* aminated monoclinic HfO2(001), with 3.8 bridging NH2 and 3.8 bridging OH per nm², then modified (added HF: 0.9 per nm²), recoil ejection of F from the surface, 1.06 nm² slab at 0 K, F launched at 10.18 eV along the outward normal from 1.60 Å below the top atom, 2 bonds to substrate Hf, single run: r²SCAN molecular dynamics (remark: the fragment may still share charge with the slab where its flight was stopped) attractive force drawing F back to the surface after 5.38 fs 2.52 eV/Å, attractive force drawing F back to the surface after 11.12 fs 2.32 eV/Å, attractive force drawing F back to the surface after 16.24 fs 1.60 eV/Å, attractive force drawing F back to the surface after 22.74 fs 1.25 eV/Å, attractive force drawing F back to the surface after 28.41 fs 1.05 eV/Å, attractive force drawing F back to the surface after 35.51 fs 0.97 eV/Å
* the reaction MoO2Cl2* → MoOCl2* + O* on Si-terminated tetragonal MoSi2(112) precovered with 4.0 N(CH3)2 per nm², 1.24 nm² cell: rev-vdW-DF2 (remark: the surface itself rearranges) length of the breaking Mo-O bond in the transition state 2.43 angstrom, TS imaginary mode frequency with a frozen slab (absolute value) 170 cm-1, Bader charge on the adsorbate in the transition state (net) -3.20 e, ZPE correction to the forward barrier -0.02 eV
* rutile GeO2 (P42/mnm), Tc on Ge's site, charge +2, spin 1/2, about D2h symmetry, nucleus: O with 1 Tc at 1.88 Å and 2 Ge at 1.92 to 1.99 Å, 1.88 Å from the atom with the most spin, mean of 4 alike: DFT-HSE06 principal component of A(¹⁷O) with the smallest absolute value 4.13 MHz, intermediate-magnitude principal value of the ¹⁷O hyperfine tensor -10.7 MHz, ¹⁷O HFC principal value Aii (greatest in magnitude) 13.3 MHz, core-polarisation term of the isotropic ¹⁷O HFCC -0.36 MHz
* wurtzite GaN, boron–beryllium defect pair (B_Ga–Beᵢ), charge 0, C1 but nearly Cs symmetry, local vibrational mode: the 10th highest of 13, in a phonon gap: DFT-r2SCAN normalized kinetic energy distribution (KED) weight in the mode for a neighboring N atom 1.43 Å away from the defect's B 0.21, mode kinetic energy fraction on the defect B 0.15, normalized kinetic energy distribution (KED) weight in the mode for a neighboring N atom 1.65 Å away from the defect's Be 0.13, fractional contribution to the mode's kinetic energy from the larger contributor of 2 nitrogen atoms 1.52 Å from the defect's boron 0.11, fraction of the mode's kinetic energy on an N atom 1.52 Å from the defect's B (smaller fraction of 2 such atoms) 0.10, mode kinetic energy fraction on the defect Be 0.07
* Si(100)-(2×1), with one OH and one H on each dimer, and every OH on the same side of the row, C atom (in a molecule with no bond to the surface; bonded to H, C and N; C-C 1.37 Å, C-N 1.38 Å) of intact adsorbed imidazole, coverage 0.85 per nm²: r²SCAN ΔSCF on r²SCAN+rVV10 geometries (remark: the surface is metastable, as it has a lower form) C 1s BE (vs. E_vac of the adsorbate-free surface, one-point calibration to experiment) 290.68 eV
* p(2×2) asymmetric-dimer phase of clean Si₀.₅Ge₀.₅(100), O atom (bonded to H and C, and to Si of the surface) of intact adsorbed EtOH, adsorbate coverage of 0.82 per nm²: r²SCAN+rVV10 (remark: one random arrangement of the alloy) interatomic distance between bonded O and H atoms 0.98 angstrom, interatomic distance between bonded O and C atoms 1.48 angstrom, r(O_ads–Si_surf) 1.90 angstrom, perpendicular height above the outermost heavy atom of the adsorbate-free substrate 1.1 angstrom
* reaction Al(acac)(CH3)* → Al(acac)* + CH3* on Al-terminated Ni2Al3(10-11), acac: acetylacetonate: optB88-vdW//rev-vdW-DF2 (remark: this method puts whole depositions too far uphill) reaction energy with each species adsorbed separately 0.37 eV
* sapphire (Al₂O₃), interstitial nickel (Niᵢ), charge +1, spin 1/2, about Ci symmetry, nucleus: Al with 6 O at 1.83 to 2.03 Å, 2.81 Å from the atom with the most spin, mean of 2 alike: r²SCAN on HSE06 geometries ²⁷Al nuclear quadrupole coupling constant (NQCC) 1.90 MHz, ∫(ρ↑ − ρ↓) dV over the atom's Voronoi cell -0.001 electrons
* monoclinic Ga₂O₃, indium–magnesium defect pair (InGa–MgGa), q = -1, 6-fold coordinated Ga site, host Ga–O bond lengths 1.94–2.07 Å: DFT-r2SCAN average partial charge from Bader analysis of 2 oxygen atoms 1.4 Å away from the defect center -1.35 e, Bader atomic charge at a single O site (distance to defect centre: 2.4 Å) -1.35 e, Bader atomic charge at a single O site (distance to defect centre: 2.5 Å) -1.30 e, Bader atomic charge at a single O site (distance to defect centre: 2.6 Å) -1.34 e, Bader atomic charge at a single O site (distance to defect centre: 2.7 Å) -1.31 e, average partial charge from Bader analysis of 2 gallium atoms 2.7 Å away from the defect center 2.00 e
* vacuum-separated ZrO₂ (001) slab containing 6 cation layers and constructed from the monoclinic structure (space group P21/c), 2×1 lateral cell (54 Å²), no adsorbates, 1 substitutional Ba at Zr sites and 1 V_O, dopants in the subsurface cation layer: one-shot HSE06 on r²SCAN+rVV10 orbitals and geometries (remark: not checked against measurements; includes a lasting rearrangement of the host; the k-mesh can miss a band edge) ionization energy (IE) on the side nearer the dopant atoms 8.35 eV, ionization energy at the surface far from the dopants 8.86 eV, electron affinity (E_vac − EC), near-dopant face 2.85 eV, E_vac − E_CBM at the far surface 3.36 eV, calculated Eg (counting any surface states) 5.50 eV
* bare C54-TiSi2(001), surface Ti atom (bonded to 8 Si, and to Cl of the adsorbate; 0.1 Å above the adsorbate-free surface's top heavy atom; one of 2 alike) beside intact adsorbed MoCl5, coverage 0.64 per nm²: RPBE ΔSCF on r²SCAN+rVV10 geometries (remark: its lab check passed, but had no case like this; the thin slab distorts; the surface is metastable, as it has a lower form; at best metastable, as a reacted form is lower) Ti 2p3/2 BE shift from the substrate signal 0.57 eV
* hexagonal La₂O₃ (P3̄m1), aluminum–vacancy defect pair (AlLa–VO), charge 0, at a 4-fold site of O, C1 but nearly Cs symmetry, local vibrational mode: the highest of 2, mainly a stretch of O-Al: DFT-r2SCAN (remark: its lab check passed, but had no case like this; may lie within the host's longitudinal optical band) harmonic wavenumber ν̃ 580 cm-1
* monoclinic ZrO2 (P21/c), C on O's site next to Sr on Zr's site, charge +2, at a 3-fold site of O, C1 symmetry, local vibrational mode: the 2nd highest of 3, an asymmetric O-C-O stretch: HSE06 at r²SCAN's lattice (remark: its lab check passed, but had no case like this; the structure may be metastable in r2SCAN) harmonic wavenumber ν̃ 1267 cm-1
* vacancy-compensated Lu-doped Pca2₁ Hf₀.₅Zr₀.₅O₂, Lu on 6.25% of cation sites and vacancies on 1.56% of O sites, uniform switching with polar-spacer interchange, (111) film, ε_biax = -2%, one quasirandom Hf₁₅Zr₁₅Lu₂O₆₃ cell: DFT (LDA) (remark: the same calculation in r2SCAN+rVV10 missed its lab check; real films switch at far lower fields) intrinsic coercive field from the maximum slope of the switching path, forward 8.7 MV/cm, intrinsic Ec from the steepest slope of the path (backward) 7.2 MV/cm
* amorphous In-Ga-Zn oxide (In:Ga:Zn = 2:1:3), O atom (bonded to 2 In and 2 Zn; 3.37 Å from the defect) at an O vacancy holding two H (charge 0; as two H on metals; the missing O was bonded to 4 In; nearest metals In at 2.2 Å, In at 2.3 Å, In at 2.4 Å, In at 2.8 Å and Zn at 3.0 Å): LAK on r²SCAN geometries (remark: such values missed their lab check; a learned potential made the glass; the sign means little, as η is near 1) oxygen-17 quadrupolar coupling C_Q 1.54 MHz
* perovskite SrZrO₃ with 2 La substituting for Sr and 1 Sr vacancy per 8 formula units, Pm-symmetry configuration, lowest in energy of those found, stress σ = 0, pseudocubic directions with c ≥ b ≥ a: DFT (LDA) (remark: not checked against measurements) lattice parameter a 4.037 angstrom, unit-cell dimension b 4.038 angstrom, lattice constant c 4.068 angstrom, volume per formula unit 66.31 Å³, average M–X–M angle between connected octahedra 154.1 deg, largest absolute difference between a cell angle and 90° 0.6 deg
* 4H-SiC (P6₃mc), erbium substitutional on silicon (ErSi), 4H, Si(k) site, charge state +1, 2 unpaired electrons, free-carrier scattering neglected, directionally averaged: PBEsol (partly with r²SCAN force constants) + T-matrix and Boltzmann transport (remark: the same calculation in r2SCAN missed its lab check on dopants that give free carriers; the defect's scattering is probably a little low; leaves out scattering by the defect's spin or reorientation; rough, as its electronic state depends on the k-points; sensitive to a small gap between the defect's levels) defect density required to reduce the lattice thermal conductivity by 10% at room temperature 1.4e+18 cm⁻³, defect density required to reduce the lattice thermal conductivity by 50% at room temperature 2.8e+19 cm⁻³
* h-BN (P6₃/mmc), vacant boron site (VB), at the measured lattice, charge 0, spin 1/2, about C2v symmetry, nucleus: B with 3 N at 1.40 to 1.45 Å, 1.4 Å from the atom with the most spin, mean of 2 alike: DFT-HSE06 (remark: may be spin-contaminated; in a test radical the isotropic part was over 25% off the all-electron value) smallest-magnitude ¹¹B A-tensor principal component 4.78 MHz, principal ¹¹B hyperfine coupling constant with the second-largest absolute value -15.5 MHz, largest-magnitude principal value of A(¹¹B) -18.0 MHz, core-polarization correction to the ¹¹B Fermi-contact hyperfine coupling 0.83 MHz
* elementary step Si₂H₆* → SiH₃SiH₂* + H* on CoSi(100) (Co/Si termination, CH₂CHCH₂ precoverage 3.4 nm⁻²), 1.17 nm² of surface per periodic cell: r²SCAN+rVV10//rev-vdW-DF2 (remark: the same calculation in rev-vdW-DF2 missed its lab check on clean surfaces' barriers; the layer rearranges into a higher form than its reference, and a lower one may exist; an adsorbed state may be short-lived; it may split as it lands; the slab's lower magnetic state isn't used) transition-state energy relative to the adsorbed reactant 0.09 eV
* perovskite superlattice with BaTiO₃ and BaSnO₃ layered parallel to the (111) plane, alternating 3 and 1 cation layers, stress-free, space group C2, pseudocubic axes with a ≤ b ≤ c: DFT-PBEsol (remark: not checked against measurements; functionals disagree on whether it's polar) site-averaged Ti polar displacement δa 0.000 angstrom, mean Ti polar displacement along the b axis 0.062 angstrom, average c-axis polar displacement of titanium atoms 0.062 angstrom
* (Ga_Mg)_1(Li_Mg)_1 in rock-salt MgO, 16-f.u. cell, lowest-energy arrangement found, stress-free, space group I4/mmm, pseudocubic axes with a ≤ b ≤ c, single domain at 0 K, clamped strain: r²SCAN+rVV10 with PBEsol's Born charges and ε∞ (remark: not checked against measurements; r2SCAN+rVV10 misses the rise in permittivity seen in real (Be,Mg)O films) b-axis large-signal dielectric constant κ for a ±1 MV/cm field swing 10.3, induced polarisation along the b axis at 1 MV/cm 0.82 μC/cm2, energy-storage density W at E = 1 MV/cm (E ∥ b) 0.41 J/cm³
* wurtzite AlN, chromium substitutional on aluminum (CrAl), charge +2, spin 1/2, about Cs symmetry, nucleus: Al with 4 N at 1.87 to 1.97 Å, 3.12 Å from the atom with the most spin, mean of 2 alike: DFT-HSE06 ²⁷Al nuclear quadrupole coupling constant (NQCC) 8.27 MHz, η 0.26, ∫(ρ↑ − ρ↓) dV over the atom's Voronoi cell 0.005 electrons, local s-channel spin population (PAW-sphere projection) 0.001 electrons, atomic p spin population ρp (PAW sphere) 0.003 electrons
* the aqueous oxidation of the Al-P bond of AlCl2(H2O)-PH2 (a cluster model of AlP) by Br2, 3 further explicit waters, etchant at 1 mol/L, multistep oxidation: ωB97M-V/C-PCM//B3LYP-D4 (remark: this method missed its lab check; no saddle was found, so a constrained structure stands in for it; includes the metal's uptake of water; the metal may hold too few waters) first transition-state Gibbs energy relative to separated reactants for P–Br formation and Br–Br dissociation at 25 °C -8.5 kJ/mol
* surface-hydroxylated anatase TiO₂(001) (4.7 OH_t/nm²), N atom (in C4H13N2OTi; bonded to 2 C and Ti; one of 2 alike) of the adsorbed product of the step O-Ti(NMe2)3* + OH → O-Ti(NMe2)2(OH)* + NMe2 (earlier: Ti(NMe2)4 binds at O-H and loses NMe2 as HNMe2), adsorbate coverage of 0.78 per nm²: HSE06 ΔSCF on r²SCAN+rVV10 geometries (remark: its lab check passed, but had no case like this; the real surface's full reconstruction is left out; the product may have lower forms) N 1s BE (vs. E_vac of the adsorbate-free surface, one-point calibration to experiment) 402.90 eV